DFT results

formula	symmetry	method	average volume per atom [Å³/atom]
VFeSb	P63/mmc	PBEsol	14.1